Computed values

compound & symmetry & theory & net magnetization [μ_B/atom] \\
\hline
AuSbS3 & Pnma & r2SCAN+rVV10 & 0.0 \\